First-principles data

UNCl in P4/nmm, #129; OFR2; magnetic moment per atom 0.67 μ_B/atom
ZrMnGe in P-62m, #189; PBEsol; magnetic moment per atom 0.78 μ_B/atom
CoNi5Cu4 in P4/mmm, -0.8% uniaxial strain along [100]; r2SCAN; magnetic moment per atom 0.39 μ_B/atom
Fe$_{2}$Co$_{5}$Ni in I4/mmm, #139, uniaxial [001] strain of -1%; PBEsol; magnetic moment per atom 1.68 μ_B/atom
ErTlS$_{2}$ in R-3m, #166; HSE06; magnetic moment per atom 0.75 μ_B/atom
PbFCl-type GdOCl, uniaxial [001] strain of +1.5%; GAM; magnetic moment per atom 2.33 μ_B/atom
Fe$_{2}$Rh$_{5}$Pt in I4/mmm, #139, under biaxial strain of +3% in the (001) plane; TPSS; magnetic moment per atom 1.00 μ_B/atom
MnIn in P4/mmm; PBEsol; magnetic moment per atom 1.38 μ_B/atom
FeBi$_{2}$F$_{8}$ in C2/m, #12, under biaxial strain of +1% in the (001) plane; r2SCAN; magnetic moment per atom 0.36 μ_B/atom
NbMo$_{2}$CrN$_{2}$ in P4mm, #99; r2SCAN (remark: doubtful); magnetic moment per atom 0.36 μ_B/atom
MnCu$_{4}$ZnAlGa in P4/mmm, #123; LDA; magnetic moment per atom 0.38 μ_B/atom
MnGe in P213; HSE06; magnetic moment per atom 1.36 μ_B/atom [experimental value: saturation moment per atom 0.95 μB (B20, in a saturating field, 5 K, approximate; field-induced technical saturation above about 13 T, helimagnet, magnetization curves)]
VCdBr$_{4}$ in C2/m, #12, ↑↑ spin arrangement; LDA; magnetic moment per atom 0.50 μ_B/atom
NiB$_{2}$O$_{4}$ in C2/c, #15, moments alternating up-down-up-down; PBE0-1/3; magnetic moment per atom 0.00 μ_B/atom
UFeS3 in Cmcm; HSE06 (remark: doubtful: it relaxed to a cell whose proportions differ from the given one's by over 8%); magnetic moment per atom 1.20 μ_B/atom
Sr$_{2}$HfNiO$_{6}$ in P4/mmm, #123, -2.25% biaxial strain parallel to (110), zero out-of-plane strain; HSE06; magnetic moment per atom 0.00 μ_B/atom
CsRbNiI5 in Imm2; optPBE-vdW; magnetic moment per atom 0.12 μ_B/atom
Co$_{4}$Pd$_{3}$Pt$_{2}$ in C2/m, #12, at the lattice parameters of Co$_{4}$Pd$_{3}$Ni$_{2}$; HSE06; magnetic moment per atom 1.11 μ_B/atom
MnRhAsO in Pmmn, spins up-up-down-down; GAM; magnetic moment per atom 0.00 μ_B/atom
V3ReS6Se2 in Imm2; r2SCAN+D3(BJ); magnetic moment per atom 0.16 μ_B/atom
MoTlBr6 in Fm-3m; LDA; magnetic moment per atom 0.12 μ_B/atom
BeMnS2 in I-42d; DSH; magnetic moment per atom 0.00 μ_B/atom
Na$_{2}$LiFeH$_{6}$ in P-3m1, #164; MN15-L; magnetic moment per atom 0.10 μ_B/atom
YbMn$_{2}$Sn$_{2}$ in I4/mmm, #139, at the lattice parameters of YbMn$_{2}$Ge$_{2}$; r2SCAN (remark: 4f moments left out); magnetic moment per atom 1.29 μ_B/atom